{"formula": "trigonal IrRuNiBa3O9", "sg": "P-3m1", "xc": "r2SCAN+U", "average partial charge on barium by Bader partitioning [e]": 1.62, "average partial charge on nickel by Bader partitioning [e]": 1.42, "average partial charge on ruthenium by Bader partitioning [e]": 1.99, "average partial charge on iridium by Bader partitioning [e]": 1.91, "average partial charge on oxygen by Bader partitioning [e]": -1.13}
{"formula": "orthorhombic Li2OHI", "sg": "Pnma", "xc": "r²SCAN", "average partial charge on lithium by Bader partitioning [e]": 0.89, "average partial charge on oxygen by Bader partitioning [e]": -1.48, "average partial charge on hydrogen by Bader partitioning [e]": 0.56, "average partial charge on iodine by Bader partitioning [e]": -0.86}
{"formula": "tetragonal Y-Ni-Ga compound Y2NiGa12", "sg": "P4/nbm", "xc": "r²SCAN", "average partial charge on yttrium by Bader partitioning [e]": 1.63, "average partial charge on nickel by Bader partitioning [e]": -0.59, "average partial charge on gallium by Bader partitioning [e]": -0.22}
{"formula": "Ti2Pt2In", "sg": "P42/mnm", "xc": "r²SCAN", "average partial charge on titanium by Bader partitioning [e]": 1.55, "average partial charge on platinum by Bader partitioning [e]": -1.62, "average partial charge on indium by Bader partitioning [e]": 0.14}
{"formula": "monoclinic La-Au-In compound La3Au4In2", "sg": "C2/m", "xc": "r²SCAN", "average partial charge on lanthanum by Bader partitioning [e]": 1.57, "average partial charge on gold by Bader partitioning [e]": -1.17, "average partial charge on indium by Bader partitioning [e]": -0.01}
{"formula": "Gd2SCl4", "sg": "C2/c", "xc": "r²SCAN", "average partial charge on gadolinium by Bader partitioning [e]": 2.08, "average partial charge on sulfur by Bader partitioning [e]": -1.22, "average partial charge on chlorine by Bader partitioning [e]": -0.73}
{"formula": "triclinic Lu2Ge2O7", "sg": "P-1", "xc": "r²SCAN", "average partial charge on lutetium by Bader partitioning [e]": 2.27, "average partial charge on germanium by Bader partitioning [e]": 2.48, "average partial charge on oxygen by Bader partitioning [e]": -1.36}
{"formula": "orthorhombic Y-Pt compound YPt4", "sg": "Imma", "xc": "r²SCAN", "average partial charge on yttrium by Bader partitioning [e]": 1.84, "average partial charge on platinum by Bader partitioning [e]": -0.46}
{"formula": "hexagonal LaInS2 (lanthanum indium sulfide)", "sg": "P63/mmc", "xc": "r2SCAN+rVV10", "average partial charge on lanthanum by Bader partitioning [e]": 1.89, "average partial charge on indium by Bader partitioning [e]": 0.66, "average partial charge on sulfur by Bader partitioning [e]": -1.28}
{"formula": "monoclinic C14H12CdN8S2", "sg": "C2/c", "xc": "r2SCAN+rVV10", "average partial charge on cadmium by Bader partitioning [e]": 1.28, "average partial charge on carbon by Bader partitioning [e]": 0.42, "average partial charge on nitrogen by Bader partitioning [e]": -1.08, "average partial charge on hydrogen by Bader partitioning [e]": 0.10, "average partial charge on sulfur by Bader partitioning [e]": 0.15}
{"formula": "La2MnNi2", "sg": "Immm", "xc": "r²SCAN", "average partial charge on lanthanum by Bader partitioning [e]": 1.10, "average partial charge on manganese by Bader partitioning [e]": -0.09, "average partial charge on nickel by Bader partitioning [e]": -1.05}
{"formula": "monoclinic Mg-Cu-In compound Mg4CuIn", "sg": "C2/c", "xc": "r²SCAN", "average partial charge on magnesium by Bader partitioning [e]": 1.37, "average partial charge on copper by Bader partitioning [e]": -2.68, "average partial charge on indium by Bader partitioning [e]": -2.80}
{"formula": "monoclinic C14H8Cl2CuO4", "sg": "P21/c", "xc": "r2SCAN+rVV10", "average partial charge on copper by Bader partitioning [e]": 1.23, "average partial charge on hydrogen by Bader partitioning [e]": 0.09, "average partial charge on carbon by Bader partitioning [e]": 0.23, "average partial charge on oxygen by Bader partitioning [e]": -1.19, "average partial charge on chlorine by Bader partitioning [e]": -0.25}
{"formula": "orthorhombic MgSeO4", "sg": "Cmce", "xc": "r²SCAN", "average partial charge on magnesium by Bader partitioning [e]": 1.80, "average partial charge on selenium by Bader partitioning [e]": 3.03, "average partial charge on oxygen by Bader partitioning [e]": -1.21}
{"formula": "hexagonal Ba-Mg-Au compound Ba2Mg12Au7", "sg": "P-6", "xc": "r²SCAN", "average partial charge on barium by Bader partitioning [e]": 1.21, "average partial charge on magnesium by Bader partitioning [e]": 1.47, "average partial charge on gold by Bader partitioning [e]": -2.86}
{"formula": "monoclinic Fr2Tl3Sb (francium thallium antimonide)", "sg": "C2/c", "xc": "r²SCAN", "average partial charge on francium by Bader partitioning [e]": 0.70, "average partial charge on thallium by Bader partitioning [e]": -0.19, "average partial charge on antimony by Bader partitioning [e]": -0.81}
{"formula": "monoclinic Ag7PbF12 (silver lead fluoride)", "sg": "Cm", "xc": "r²SCAN", "average partial charge on silver by Bader partitioning [e]": 0.99, "average partial charge on lead by Bader partitioning [e]": 1.61, "average partial charge on fluorine by Bader partitioning [e]": -0.71}
{"formula": "tetragonal Fe-Ir compound FeIr3", "sg": "I4/mmm", "xc": "r²SCAN", "average partial charge on iron by Bader partitioning [e]": 0.86, "average partial charge on iridium by Bader partitioning [e]": -0.29}
{"formula": "CaNi3", "sg": "R-3m", "xc": "r²SCAN", "average partial charge on calcium by Bader partitioning [e]": 1.29, "average partial charge on nickel by Bader partitioning [e]": -0.43}
{"formula": "tetragonal NaPmSe2O8", "sg": "I-4m2", "xc": "r²SCAN", "average partial charge on sodium by Bader partitioning [e]": 0.91, "average partial charge on promethium by Bader partitioning [e]": 2.36, "average partial charge on selenium by Bader partitioning [e]": 3.01, "average partial charge on oxygen by Bader partitioning [e]": -1.16}
{"formula": "rhombohedral Mg-In-Sn compound MgIn12Sn6", "sg": "R-3", "xc": "r²SCAN", "average partial charge on magnesium by Bader partitioning [e]": 1.49, "average partial charge on indium by Bader partitioning [e]": 0.04, "average partial charge on tin by Bader partitioning [e]": -0.32}
{"formula": "trigonal Pd-Cu-Al compound Pd2CuAl3", "sg": "P-3m1", "xc": "r²SCAN", "average partial charge on palladium by Bader partitioning [e]": -2.14, "average partial charge on copper by Bader partitioning [e]": -0.94, "average partial charge on aluminum by Bader partitioning [e]": 1.74}
{"formula": "Fe4CuZn5", "sg": "P4/mmm", "xc": "r²SCAN", "average partial charge on iron by Bader partitioning [e]": 0.10, "average partial charge on copper by Bader partitioning [e]": -0.13, "average partial charge on zinc by Bader partitioning [e]": -0.05}
{"formula": "monoclinic Pd3NiTiZr2As4", "sg": "Pm", "xc": "r²SCAN", "average partial charge on zirconium by Bader partitioning [e]": 1.63, "average partial charge on titanium by Bader partitioning [e]": 1.49, "average partial charge on nickel by Bader partitioning [e]": -0.15, "average partial charge on palladium by Bader partitioning [e]": -0.42, "average partial charge on arsenic by Bader partitioning [e]": -0.84}
{"formula": "monoclinic Ba-In-Al compound Ba3In8Al3", "sg": "C2/m", "xc": "r²SCAN", "average partial charge on barium by Bader partitioning [e]": 1.17, "average partial charge on indium by Bader partitioning [e]": -0.47, "average partial charge on aluminum by Bader partitioning [e]": 0.08}
{"formula": "triclinic Re3Se4Cl", "sg": "P-1", "xc": "r2SCAN+rVV10", "average partial charge on rhenium by Bader partitioning [e]": 0.76, "average partial charge on selenium by Bader partitioning [e]": -0.43, "average partial charge on chlorine by Bader partitioning [e]": -0.56}
{"formula": "trigonal SrCoOsO6 (strontium cobalt osmium oxide)", "sg": "P312", "xc": "r2SCAN+U", "average partial charge on strontium by Bader partitioning [e]": 1.72, "average partial charge on cobalt by Bader partitioning [e]": 1.56, "average partial charge on osmium by Bader partitioning [e]": 2.72, "average partial charge on oxygen by Bader partitioning [e]": -1.00}
{"formula": "Ni3Cu4Zn", "sg": "C2/m", "xc": "r²SCAN", "average partial charge on nickel by Bader partitioning [e]": -0.09, "average partial charge on copper by Bader partitioning [e]": 0.01, "average partial charge on zinc by Bader partitioning [e]": 0.23}
{"formula": "monoclinic SrLa4Cr5O15 (strontium lanthanum chromium oxide)", "sg": "C2/m", "xc": "r2SCAN+U", "average partial charge on strontium by Bader partitioning [e]": 1.63, "average partial charge on lanthanum by Bader partitioning [e]": 2.16, "average partial charge on chromium by Bader partitioning [e]": 1.91, "average partial charge on oxygen by Bader partitioning [e]": -1.32}
{"formula": "orthorhombic La3Al3Ge2 (lanthanum aluminum germanide)", "sg": "Cmcm", "xc": "r²SCAN", "average partial charge on lanthanum by Bader partitioning [e]": 1.31, "average partial charge on germanium by Bader partitioning [e]": -2.17}
{"formula": "monoclinic Sc6SbSe3", "sg": "P21/m", "xc": "r²SCAN", "average partial charge on scandium by Bader partitioning [e]": 1.23, "average partial charge on antimony by Bader partitioning [e]": -2.16, "average partial charge on selenium by Bader partitioning [e]": -1.74}
{"formula": "orthorhombic Eu-Fe-Al compound EuFe2Al8", "sg": "Pbam", "xc": "r²SCAN", "average partial charge on europium by Bader partitioning [e]": 1.14, "average partial charge on iron by Bader partitioning [e]": -4.05, "average partial charge on aluminum by Bader partitioning [e]": 0.87}